crystal  space group  theory  remark  result
Cs3KBeSe3  P31c, #159  r2SCAN+rVV10  -  magnetization M 0.00 μB/atom
SrAgSi  P-6m2  DFT (PBE)  -  formation energy -0.33 eV atom⁻¹
SrNp2O6  C2/c  r2SCAN meta-GGA  -  crystallographic density D_x 8.91 g/cm3; formation energy with respect to competing phases 63 meV/atom; cohesive energy 6.41 eV atom⁻¹
K2MgCrF6  I4/mmm, #139  r2SCAN+U  the magnetic order is undecided  magnetization M 0.40 μB/atom